DFT results

- SrPdSb [P63/mmc]: MS-B86bl D(E) averaged from about 0.2 eV below to about 0.2 eV above EF 0.709 states/eV per atom
- HfTi2ZrN4 [P3m1]: mBEEF mean atomic volume 11 A^3/atom
- In2Sc3P5 [C2/m]: SOGGA D(E) averaged from about 0.4 eV below to about 0.4 eV above EF 0.249 states/eV per atom
- RhCu3Al4 [P4/mmm]: GGA-PBEsol D(E) averaged from about 0.2 eV below to about 0.2 eV above EF 0.332 states/eV per atom, Hill-averaged shear modulus GH 52.91 GPa, modulus of elasticity (Hill average) 141.8 GPa, c11 179.0 GPa, c12 120.7 GPa, c13 136.4 GPa
- Cd2Zn4TeSSe4 [P1]: HISS+SOC (remark: doubtful: it includes the strain energy of another functional's geometry) energy relative to the composition-weighted average of CdZn2SSe2 and CdZn2TeSe2 in their Cm forms 7.623 meV per atom
- Hf4Ga2CN [P-3m1], using the Ti4Ga2CN cell parameters: GGA-PBEsol phonon contribution to the basal-plane electrical resistivity at room temperature 16.75 uOhm cm, c-axis resistivity due to electron-phonon scattering at room temperature 19.30 uOhm cm, electron-phonon mass enhancement parameter λ 0.260, mean free path of electrons at room temperature 9.726 nm
- Pb3GeS3Se [R3m]: HSE06 mass per unit volume 7.046 g/cm³, average nearest-neighbor distance 2.855 Å, lattice constant a 4.143 Å, unit-cell parameter c 41.36 Å, average nearest-neighbor distance at the 6-coordinate Ge site 2.801 Å
- Co3NiSi4 [R3]: vdW-DF3-opt2 D(E) averaged from about 0.2 eV below to about 0.2 eV above EF 0.385 states/eV per atom
- YGeBi [Cmcm]: PBEsol+U+D3(BJ) D(E) averaged from about 0.2 eV below to about 0.2 eV above EF 0.364 states/eV per atom
- half-Heusler LiAlGe: GGA-PBEsol lattice constant a 5.956 Å, mass per unit volume 3.350 g/cm³, average nearest-neighbor distance 2.579 Å; vs experiment: a = 5.98 Å (cubic, X-ray diffraction)
- CsLi2TeBr [I4mm]: LDA mean atomic volume 28 A^3/atom
- Be4Si3CN8 [C2]: PET-MAD-S 1.6 (machine-learned potential) mean atomic volume 8 A^3/atom
- Sc2V2O7 [C2/m]: PBEsol+SOC magnetic moment 0.2 μB/atom
- Ru2ZnAl3 [Cmmm]: GGA-PBEsol ΔEf -0.5 eV atom⁻¹
- RbCoSe2 [I-4m2]: SevenNet-0 (machine-learned potential) ΔEf -0.5 eV atom⁻¹
- CaMo2O5 [P21/m], +3% equibiaxial strain in (100), other strain components zero: r²SCAN average nearest-neighbor distance 1.951 Å, shortest bond length from Ca to its first coordination sphere 2.389 Å, distance from calcium to the furthest atom in its first coordination sphere 2.499 Å
- InGa4As3NSb [Cm]: SCAN+rVV10 calculated band gap 0.0 eV
- MnCo2Al [Fm-3m], -0.8% biaxial strain in the (001) plane: HSE06 magnetic moment 1.8 μB/atom; vs experiment: unstrained MnCo2Al (Fm-3m): saturation moment per atom 1.01 μB (bulk)
- HZnOF [Pnma], +1.5% shear, axes [100] and [010]: MN12-SX calculated band gap 4.6 eV; vs experiment: unstrained HZnOF (Pna21): optical gap 3.6 eV (298 K, direct transition assumed, UV-Vis Tauc plot)
- SrGa2SiN4 [I-42m]: GGA-PBEsol directionally averaged hole effective mass (harmonic mean) 1.191 m₀, Hill-averaged shear modulus GH 73.96 GPa, modulus of elasticity (Hill average) 190.1 GPa, c11 300.4 GPa, c12 115.6 GPa
- Al3PSb2 [I-4m2]: PET-OMAD-S+D3(BJ) (machine-learned potential) mean atomic volume 25 A^3/atom
- B2 RhAl [Pm-3m], -1% biaxial strain in the (110) plane: HSE06 lowest optical-branch frequency at the BZ center (negative for an imaginary mode) 279.8 cm-1
- pyrochlore calcium pyrotantalate, -4.5% strain applied along the [111] axis: r²SCAN (remark: without LO-TO splitting) highest Γ-point phonon frequency 975 cm-1
- Rh3PtAl4 [P4/mmm]: BEEF-vdW ΔEf -1.0 eV atom⁻¹
- ZrMoS4 [Pmmn], +3.6% uniaxial deformation along [100], cell otherwise fixed: r2SCAN+D3(BJ) (remark: without LO-TO splitting) highest Γ-point phonon frequency 382 cm-1
- Ti3Mo2Pt [P4/mmm]: HSE06 lowest optical-branch frequency at the BZ center (negative for an imaginary mode) 59.75 cm-1
- HfSn4S6Se4 [P3m1]: r2SCAN+D3(BJ) lattice constant a 3.712 Å, unit-cell parameter c 30.24 Å, mass per unit volume 5.345 g/cm³, average nearest-neighbor distance 2.612 Å, shortest bond length from Se to its first coordination sphere 2.658 Å, distance from selenium to the furthest atom in its first coordination sphere 2.676 Å
- Ba4Tl3InBi2As2 [Cm]: GGA-PBEsol mass per unit volume 7.172 g/cm³, average nearest-neighbor distance 3.073 Å, lattice constant a 23.38 Å, lattice parameter b 4.735 Å, unit-cell parameter c 8.248 Å, conventional-cell β 110.6 °
- La2PdCu [P4/mmm]: MACE-MPA-0 (machine-learned potential) Hill-averaged shear modulus GH 15.62 GPa, modulus of elasticity (Hill average) 42.66 GPa, c11 78.03 GPa, c12 43.57 GPa, c13 39.26 GPa, c33 74.90 GPa
- Cs2MgSnTe4 [I-42m]: rMS-RPBEl directionally averaged hole effective mass (harmonic mean) 0.742 m₀
- Cs3AuC4N4 [R3c]: r²SCAN mean atomic volume 25 A^3/atom
- TaMo2CrN2 [P4mm]: GGA-PBEsol D(E) averaged from about 0.4 eV below to about 0.4 eV above EF 0.490 states/eV per atom, degree of spin polarisation around EF 21.26 %, maximum spin magnetic moment on a single atom 1.788 μ_B